Computed values

Al5Ti2Hf (I4/mmm, No. 139) | r²SCAN | DOS at E_F with SOC: 0.53 per eV per atom | atomization energy per atom with SOC: 4.62 eV/atom
TaZn3Ga3 (R-3m) | r²SCAN | DOS at E_F with SOC: 0.19 per eV per atom
AgCrNpO6 (P-31c) | r²SCAN | DOS at E_F with SOC: 0.29 per eV per atom
GaIr2YSi (P4/nmm, No. 129) | r²SCAN | DOS at E_F with SOC: 0.53 per eV per atom
IrRh3 (Cmmm, No. 65) | r²SCAN | DOS at E_F with SOC: 1.16 per eV per atom | atomization energy per atom with SOC: 5.56 eV/atom
SnIrNiLaP (P4/nmm, No. 129) | r²SCAN | DOS at E_F with SOC: 0.53 per eV per atom
AlZnIr2Co2Zr2 (P-4m2, No. 115) | r²SCAN | DOS at E_F with SOC: 0.30 per eV per atom | atomization energy per atom with SOC: 5.43 eV/atom
ReGaGe (I4mm) | r²SCAN | DOS at E_F with SOC: 0.006 per eV per atom
ZnTa4C2As (P-6m2, No. 187) | r²SCAN | DOS at E_F with SOC: 0.36 per eV per atom
Ga2Au3Cu4 (C2/m, No. 12) | r²SCAN | DOS at E_F with SOC: 0.27 per eV per atom
Pd2SbTe2 (C2/m, No. 12) | r²SCAN | DOS at E_F with SOC: 0.46 per eV per atom
RuPuB4 (Cmmm, No. 65) | r²SCAN | DOS at E_F with SOC: 0.34 per eV per atom
PaTe2Cl2 (C2/m) | r²SCAN+rVV10 | DOS at E_F with SOC: 0.51 per eV per atom
AlAu2Sr2 (Fdd2, No. 43) | r²SCAN | DOS at E_F with SOC: 0.65 per eV per atom
GaAu4Ag3 (I4/mmm, No. 139) | r²SCAN | DOS at E_F with SOC: 0.25 per eV per atom
Bi3Sr2 (Immm, No. 71) | r²SCAN+rVV10 | DOS at E_F with SOC: 0.43 per eV per atom